formula, space group, system, method, remark, result
wurtzite AlN co-doped with Zn (25% of cation sites) and W (8.33% of cation sites), -, "no applied stress, one SQS realization with cell contents Al₃₂Zn₁₂W₄N₄₈", HSE06 on r²SCAN+rVV10 geometries, this method missed its lab check, calculated bandgap energy (counting any defect levels) 1.09 eV
2H-molybdenum disulphide, -, "interstitial sodium atom, Δμ_i = 0 for all elements, relative to the elemental phases", HSE06, a lower state may be missing; not checked against measurements, defect formation enthalpy with the Fermi energy at midgap -0.27 eV; favoured charge state with the Fermi energy at the middle of the band gap 1 e; defect formation energy of the +1 charge state for E_F at the valence band edge -0.99 eV
F at the bcc Mo Σ19 (116)[11̄0] symmetric tilt boundary, -, solute concentration at the boundary of 1 atom/0.61 nm², RPBE, the same calculation in r2SCAN missed its lab check, segregation energy at the preferred site with respect to the substitutional position in bulk Mo (negative = exothermic) -2.90 eV
4H-SiC, P63mc, "interstitial C next to interstitial N, 4H polytype, charge +1, Cs symmetry, local vibrational mode: the 5th highest of 5, in a phonon gap", r2SCAN, -, "proportion of the vibrational mode's kinetic energy localised on the nitrogen of the defect 0.40; kinetic energy fraction of the mode localized on a Si atom near the defect 0.19; kinetic energy fraction of the mode localized on the larger contributor of the 2 Si neighbors at 1.82 Å from the defect N 0.04; squared amplitude of the normalised mass-weighted eigenvector on a Si atom 1.82 Å from the defect N, smaller of 2 such values 0.03; fraction of the mode's kinetic energy on a Si atom 1.71 Å from the defect's C atom 0.02; inclination to the c axis of the motion of the nitrogen atom in the defect 31 degrees"